DFT results

When a nearest-neighbor Ga$_{\mathrm{Al}}$–O$_{\mathrm{i}}$ pair in alpha-alumina (charge -1, spin 1/2, about C1 symmetry, nucleus: Al with 7 O at 1.86 to 2.15 Å, 1.98 Å from the atom with the most spin, mean of 2 alike) is calculated with PBEsol on HSE06 geometries (remark: this charge is never the stable one; the isotropic part lacks core polarization), the isotropic ²⁷Al hyperfine coupling a is -22.0 MHz and the axial ²⁷Al hyperfine coupling b (A∥ = a + 2b) is 0.78 MHz.